DFT results

Crystal	Symmetry	Theory	Frequency of the lowest Γ-point optical mode (negative values denote imaginary frequencies) [cm^-1]
Mo1 Nb1 Ni2 Ti4	P4/mmm	SevenNet-l3i5 (machine-learned potential)	66.54
Mn4 Ta1 Ti1	P-3m1	PBEsol	97.81